| crystal | case | functional | remark | result |
|---|---|---|---|---|
| O as an interstitial at the interface of NiSi2(111) on Si(111), type B | 1.95×10¹⁴ per cm² | r2SCAN | an idealized interface; this method failed its lab check | interfacial segregation energy (Si bulk reference) 0.11 eV; bulk-to-interface segregation energy ΔE_seg (NiSi2 bulk reference) -1.40 eV; partitioning energy (bulk NiSi2 minus bulk Si) 1.51 eV; change in n-type Schottky barrier height (doped − undoped) -0.02 eV |
| Rh(111) on SnO(001) (litharge structure) | - | r2SCAN+rVV10 with HSE06 band edges | - | n-type Schottky barrier 0.09 eV |
| titanium hydride on an AlGaN2(000-1) substrate | - | r2SCAN with HSE06 band edges | this method failed its lab check | n-type Schottky barrier 2.27 eV; p-type Schottky barrier 1.91 eV |
| tungsten(110) (Im-3m)/hexagonal Al4SiC4(10-10) interface | - | r2SCAN+rVV10 | this method failed a lab check: work of separation | work of separation W_sep 3.33 J m-2 |
| tetragonal magnesium germanium arsenide (110)/tetragonal silver aluminum selenide (110) interface | - | r2SCAN+rVV10 | - | ideal work of separation 1.30 J m-2; shortest cross-interface distance d_min 2.41 Å; interface dipole -0.23 eV |
| Pna21 ZnCl2(010) on F-43m ZnTe(110) | - | r2SCAN+rVV10 with HSE06 band edges | - | VBO (ZnCl2 relative to ZnTe) -2.50 eV; CBO (ZnCl2 relative to ZnTe) 1.03 eV |
| crystalline Ir3Mg–a-Al2O3 interface, with 7 interfacial O atoms per nm² | - | r2SCAN | a learned potential made the glass | Φ_m,vac (separated metal slab) 4.166 eV; work of adhesion W_ad for rigid separation 2.572 J m-2 |
| Al0.5625Ga0.4375As0.6875P0.3125/germanium, pseudomorphic on Ge(110) | - | HSE06 with spin–orbit coupling | - | VBO (Al0.5625Ga0.4375As0.6875P0.3125 relative to Ge) -1.044 eV; calculated band gap of Al0.5625Ga0.4375As0.6875P0.3125 1.967 eV; calculated band gap of Ge 0.716 eV |